Simulation summary

1. monoclinic InGaZnO<sub>4</sub> (space group P2/m), F<sub>i</sub>-H<sub>i</sub> associate, Ga and Zn ordered in rows, charge 0, C1 symmetry, local vibrational mode: the 2nd highest of 6, a bend or wag of H across its bond to O: RPBE at r²SCAN's lattice harmonic mode frequency ω (84-site supercell, Brillouin zone sampled at one point) 1060 cm^-1
2. Ru(0001), with a quarter layer of O in hcp hollows (2×2), Cl atom (bonded to 3 Ru of the surface) of reacted SiH2Cl2 (split into ClHSi (on O and Ru), H (on Ru) and Cl (on Ru)), coverage 0.99 per nm²: r²SCAN on r²SCAN+rVV10 geometries (remark: other products may be lower) initial-state Bader charge of Cl (no core hole) -0.42 e, Bader charge on core-ionised Cl, counting the hole's positive charge 0.00 e, Bader electrons gained by the adsorbate upon core-hole creation (overestimates the charge transfer) 0.62
3. F migration along a Σ3 [1-10](111) symmetric tilt boundary of bcc-Mo: RPBE (remark: the same calculation in r2SCAN missed its lab check) energy penalty for substitutional occupancy by F relative to its most stable state there 0.19 eV, ΔE(F_i) relative to the most stable F state there 0.00 eV
4. aqueous reaction HOOCCOOH + Sn(OH)3(OSn(OH)3) → Sn(OH)3(OC(O)(C(O)(OH))) + Sn(OH)4, 1 M undissociated species in pure water, implicit solvent only: ωB97M-V/SMD//B3LYP-D4 (remark: checked against only a few measurements) G(products) − G(reactants) at 25 °C -14.2 kJ/mol, electronic energy of reaction -0.8 kJ/mol
5. reaction of H<sub>2</sub>O with SiH<sub>2</sub>(SiH<sub>3</sub>)<sub>2</sub> in water to give SiH(OH)(SiH<sub>3</sub>)<sub>2</sub> and H<sub>2</sub>, 1 M undissociated species in pure water, implicit solvent only: ωB97M-V/C-PCM//B3LYP-D4 (remark: checked against only a few measurements) G(products) − G(reactants) at 25 °C -48.6 kJ/mol
6. pristine TiN(100) surface, etch step *Ti + *NH2 + HCl(g) → *Ti-Cl + NH3(g) (HCl turning NH2 into NH3; once the site has reacted with 2 HCl), in-plane supercell area: 1.16 nm2: r²SCAN+rVV10 (remark: not checked against measurements) reaction energy at infinite separation of both reactants and products -1.09 eV, overall reaction energy at the most favorable site found, separated reactants to separated products -1.38 eV, E(adsorbed products) − E(separated reactants) -2.57 eV
7. gas-phase reaction GeCl3(NiPr2) → GeCl3(NHiPr) + propene: transition-state theory on ωB97M-V//PBE0-D3(BJ) (remark: not checked against measurements) lg(k∞/s⁻¹) at T = 200 °C -17.5, lg(k∞/s⁻¹) at T = 300 °C -12.1, lg(k∞/s⁻¹) at T = 400 °C -8.2
8. HF-covered AlN(10-10) (9.7 HF/nm², initially bare), removal of one surface atom as AlF3(g), in-plane supercell area: 0.93 nm2: r²SCAN+rVV10 (remark: not checked against measurements; a rebuilt layer, which a real surface needn't reach; an upper bound) E<sub>removal</sub> (easiest site found, any ligands from the surface) 2.67 eV
9. gas-phase dissociative ionization e⁻ + Et2S → CH3CH2SCH2⁺ + CH3 + 2 e⁻, parent molecule: diethyl sulfide: PBE0-D3(BJ)//ωB97X-D3(BJ) (remark: not checked against measurements) 0 K thermochemical threshold energy 10.27 eV
10. amorphous InGaZnO_x (In/Ga/Zn molar ratio 2/1/2), Ga atom (bonded to 4 O at 1.82 to 1.88 Å) (the lower in coupling of 2 such), defect-free quenched configuration #1: r2SCAN (remark: such values missed their lab check; a learned potential made the glass) quadrupole interaction constant C_Q of the ⁷¹Ga nucleus -17.3 MHz, EFG asymmetry parameter η 0.39
11. Ni-substituted (112)[1-10] STGB (Si site) of C11b MoSi<sub>2</sub>, 1.22 at/nm² of solute: r²SCAN + Landauer transport (remark: this method missed its lab check on pure metals' clean boundaries; may not be converged; sensitive to the cell, as the crystal has few channels) ΔRA relative to the clean boundary 32.1 fΩ m², AR 47.0 fΩ m², mean probability of electron backscattering at the interface 85.9 %, G/A (Landauer) 0.01828 ×10¹⁵ S/m²
12. fcc copper (110) with a clean, smooth surface, p(1×1) cell: LAK + Boltzmann transport (remark: the same calculation in r2SCAN missed its lab check) diffuse scattering fraction 1 - p (0 for specular scattering) 0.110, resistivity size-effect coefficient per surface, Δρ × t, thick-film limit, average over current directions 1.45 μΩ cm nm, thickness-normalized surface resistivity contribution, Δρ·t per surface, thick film, [1-10] current direction 0.42 μΩ cm nm, thickness-normalized surface resistivity contribution, Δρ·t per surface, thick film, [001] current direction 2.48 μΩ cm nm, degree of diffuse electron scattering 1 - p without relaxation (0 when purely specular) 0.113, (ρ − ρ<sub>bulk</sub>)·d per surface of a thick film in the fully diffuse limit 13.18 μΩ cm nm
13. non-crystalline Al<sub>2</sub>O<sub>3</sub> with 7.2 surface OH groups per square nanometer, reaction O-H* + SiH4 → O-SiH3* + H2, at a gas pressure of 10 Pa, in a 1.11 nm² simulation cell: transition-state theory on optB88-vdW//r²SCAN+rVV10 (remark: r2SCAN+rVV10 missed its lab check on sticking probabilities; a higher saddle may lie on the way; an unconfirmed saddle; an upper limit; from a constrained structure, not a true saddle; one patch of a glass that a learned potential made; other bonds change too; the slab has a lower form) base-10 logarithm of the reverse rate coefficient in s⁻¹ at 250 °C 0.4, log10 of the reaction probability per impingement at T = 250 °C -6.4
14. loss of Cl⁻ from gaseous TaCl<sub>2</sub>Br<sub>3</sub>⁻ to give TaClBr<sub>3</sub>: ωB97M-V//ωB97X-D3(BJ) (remark: not checked against measurements) dissociation energy (T = 0 K) 2.73 eV
15. clean Si0.5Ge0.5(001)-2×1, band of the symmetric Si-Cl stretch of Cl bonded to Si (mixed with the Si-Si stretch of SiH bonded to two Cl and Si; one mode per cell) at the reacting site after the step SiH2Cl2(g) → SiHCl2* + H* (at the two atoms of one dimer (bare Si and bare Si)), slab model with a cell area of 2.5 nm²: r²SCAN+rVV10 (remark: the product may have lower forms) average length of the stretching bonds 2.056 Å, bond-parallel Cartesian force constant k<sub>∥</sub> between the two bonded atoms 14.4 eV/Å², contrib. of named motion to band 50 %
16. HI adsorbate on a clean CoSi<sub>2</sub>(111) substrate ending in a Si/Co/Si trilayer, undissociated, 0.91 molecules/nm²: r²SCAN+rVV10 (remark: not checked against measurements; at best metastable, as a reacted form is lower in r2SCAN+rVV10) electronic adsorption energy ΔE<sub>ads</sub>, exothermic negative -0.45 eV
17. AlBrI<sub>2</sub>/Al<sub>3</sub>Ti(110) (Al-terminated): rev-vdW-DF2 (remark: this method missed its lab check) adsorbate binding energy (negative = attractive) -2.37 eV, ΔE<sub>f</sub> [Al(s), HBr(g), HI(g), H<sub>2</sub>(g) reference] -5.17 eV
18. amorphous In-Ga-Zn oxide (In:Ga:Zn = 1:2:1), Ga atom (bonded to 5 O; 2.95 Å from the defect) at interstitial H (charge -1; as a hydroxyl; nearest metals Ga at 2.4 Å, In at 2.5 Å, Ga at 2.8 Å, Ga at 2.9 Å and In at 3.0 Å): r2SCAN (remark: not checked against measurements; a learned potential made the glass; it may ionize in a larger cell; metals trap two of the electrons, and in HSE06 such forms are almost never as stable as charge +1; includes a lasting rearrangement of the glass; without the cell's charged background, about 0.2 eV higher per unit of positive charge; with the core hole its sign may differ) Ga 1s binding energy shift without final-state effects, relative to the Ga average in the defect-free film -0.07 eV, initial-state chemical shift of the Ga 1s XPS binding energy from the same atom's defect-free value 0.19 eV
19. GaN, Ir<sub>i</sub> center, total magnetic moment 1 μB for q = +2 and 0 μB for q = +1: r2SCAN (remark: one charge is never the lowest (negative U); this method missed its lab check) (+2/+1) defect level above the top of the valence band 0.49 eV, (+2/+1) defect level below the bottom of the conduction band 1.87 eV
20. the gas-phase reaction Te(CF3)2 → Te(CF3) + CF3: a collision-limit estimate on ωB97M-V//PBE0-D3(BJ) (remark: not checked against measurements; spin-orbit coupling is treated only roughly) upper limit of log10 k∞ (k∞ in s⁻¹) at 200 °C -4.1, upper limit of log10 k∞ (k∞ in s⁻¹) at 300 °C 0.0, upper limit of log10 k∞ (k∞ in s⁻¹) at 400 °C 2.9
21. interstitial Ge in amorphous Al<sub>2</sub>O<sub>3</sub>, Fermi energy at midgap: r²SCAN+rVV10 on r²SCAN geometries (remark: not checked against measurements; a learned potential made the glass) thermodynamically stable charge state 2 e
22. gas-phase ion-pair formation e⁻ + Sb(OEt)3 → Sb(OEt)2⁻ + OEt⁺ (rearranged) + e⁻: ωB97M-V//ωB97X-D3(BJ) (remark: not checked against measurements) 0 K thermochemical threshold energy 8.22 eV
23. amorphous InGaZnO_x (In/Ga/Zn molar ratio 2/1/3), O atom (bonded to 1 In, 1 Ga and 2 Zn; 2.99 Å from the defect) at interstitial H (charge -1; as H on metal; nearest metals Zn at 1.6 Å, Zn at 1.9 Å, Zn at 2.8 Å, Zn at 3.0 Å and In at 3.1 Å): r2SCAN (remark: such values missed their lab check; a learned potential made the glass; the structure isn't a minimum in HSE06; usually not the lowest form at this charge) ¹⁷O quadrupole coupling constant (C_Q) -3.70 MHz, EFG asymmetry parameter η 0.79
24. reaction SiH4* → SiH3* + H* on Ni-terminated δ-Ni2Si(100) (axes b < a < c) precovered with 1.9 (EtCp) per nm², periodic surface cell of 1.57 square nanometres: harmonic transition-state theory on optB88-vdW//rev-vdW-DF2 (remark: the same calculation in rev-vdW-DF2 missed its lab check on clean surfaces' barriers) lg(k<sub>rev</sub>/s⁻¹) at 300 °C, site-normalised, unit coverages 13.1, log10 of the unblocked reaction probability per gas-surface encounter at 300 °C (no blocking by the layer) 0.0